Calculated properties

Compound	Space group	System	Theory	Remark	Isotropic ¹⁷O hyperfine coupling a [MHz]	Axial ¹⁷O hyperfine coupling b (A∥ = a + 2b) [MHz]	Quadrupole coupling eQVzz/h of ¹⁷O [MHz]	Net spin on the atom (in its Voronoi cell) [electrons]
alpha-quartz SiO2	P3221	interstitial Si, charge +3, spin 1/2, about C1 symmetry, nucleus: O with 2 Si at 1.62 to 1.65 Å, 2.53 Å from the atom with the most spin	DD-PBE0 on HSE06 geometries	this charge is never the stable one	-106	-12.7	-4.52	0.097